crystal  space group  method  remark  Mo2P3–Mo2As3 mixing energy (C2/m endmembers as reference) [meV atom⁻¹]
Mo2AsP2  No. 8  DFT (LDA)  doubtful: it includes the strain energy of another functional's geometry  8.908